DFT results

crystal & space group & method & remark & E_mix (ref. ZnAl2Se4 and ZnAl2S4, both P-42m) [meV atom⁻¹] \\
\hline
ZnAl2Se2S2 & P2 & r2SCAN+D3(BJ) & doubtful: it includes the strain energy of another functional's geometry & 5.923 \\